Task: estimate the optB88-vdW//rev-vdW-DF2 result for the reaction 7 Al(C2H5)3(g) + ZrF4(g) → ZrAl3(s) + 4 Al(C2H5)2F(g) + 13 C2H4(g) + 13/2 H2(g) (remark: this method missed its lab check, putting depositions too far uphill).
Answer: electronic reaction energy 10.49 eV, reaction free energy with each gas at 1 bar (200 °C) -0.85 eV, reaction free energy with each gas at 1 bar (300 °C) -2.85 eV and reaction free energy with each gas at 1 bar (400 °C) -4.83 eV

Q: What does r²SCAN+rVV10 + harmonic transition-state theory on rescaled r²SCAN geometries and vibrations give for F_i diffusion in Ta2AlC [No. 194] (parallel to the (001) plane, where diffusion is fastest, p(F2) = 1 bar, dilute limit, compound formation neglected) (remark: not checked against measurements; one saddle of the network is mostly a move of host atoms, with an assumed prefactor; beyond the dilute limit, so only a formal value)?
A: The log10 of the permeability in atoms/(m s) (100 °C) is 30.0, the log10 of the permeability in atoms/(m s) (400 °C) is 24.7 and the log10 of the permeability in atoms/(m s) (800 °C) is 22.3.